DFT results

Si(111), with one H on each top Si atom, etch step (*Si)GeBr3 + H2O(g) → *SiH + GeBr3(OH)(g) (H2O breaking the last Ge-Si back bond), 1.15 nm² cell; RPBE//r²SCAN+rVV10 (remark: r2SCAN+rVV10 missed its lab check on barriers); forward barrier from the adsorbed state 2.08 eV; saddle-point energy relative to the separated-reactant asymptote 2.12 eV; reverse barrier from the adsorbed products 1.99 eV; largest forward energy span between any two states of the reaction profile, including desorption 2.12 eV
α-cristobalite SiO2(101) terminated by 4.9 non-geminal single silanol groups per nm², reaction Hf-O-H* + SiH3(NiPr2) → Hf-O-SiH3* + HNiPr2 (next cycle's ligand exchange; following O-H* + HfCl4 → O-HfCl3* + HCl and then O-HfCl3* + H2O → O-HfCl2(OH)* + HCl and then O-HfCl2(OH)* + H2O → O-HfCl(OH)2* + HCl and then O-HfCl(OH)2* + H2O → O-Hf(OH)3* + HCl; the grafted Hf is bonded to one O and one OH of the surface), surface cell area 1.63 nm²; RPBE//r²SCAN+rVV10 (remark: r2SCAN+rVV10 missed its lab check on barriers); Ea (relative to the adsorbed state) 0.66 eV; ΔETS with reactants at infinite separation as reference 0.94 eV; reverse barrier from the adsorbed products 1.24 eV; maximum uphill energy along the full pathway through desorption, from any state to any later one 0.94 eV